Ba₆SrCuSn₈O₂₄ (Amm2)
functional: r²SCANh
formation energy from the elements: -2.30 eV/atom

LaMg15Hf15VB64 (P6/mmm)
functional: r2SCAN
formation energy from the elements: -0.57 eV/atom

Ta₁₅Se₂₈ (P321)
functional: r²SCAN+rVV10
formation energy from the elements: -0.91 eV/atom

BiOSe (I4/mmm)
functional: r²SCAN+D4
formation energy from the elements: -0.87 eV/atom

ZrGa₂ (Imma)
functional: r2SCAN
formation energy from the elements: -0.64 eV/atom

Hf₃Hg₄B₄ (P3̄m1)
functional: r2SCAN
formation energy from the elements: -0.57 eV/atom

TlErZnS₃ (Cmcm)
functional: r2SCAN
formation energy from the elements: -1.44 eV/atom

Nb₄AuC₃ (P6₃/mmc)
functional: r2SCAN
formation energy from the elements: -0.57 eV/atom

K₇Sc₁₅S₁₈ (R3̄)
functional: r²SCAN+rVV10
formation energy from the elements: -1.86 eV/atom

Ba₂₃HgSb₈(BO₃)₈ (P3m1)
functional: HSEsol
formation energy from the elements: -2.43 eV/atom

ScInAl₂O₆ (P2₁/m)
functional: r2SCAN
formation energy from the elements: -3.06 eV/atom

Sc₈C₃O₆ (P3̄1m)
functional: r2SCAN
formation energy from the elements: -2.58 eV/atom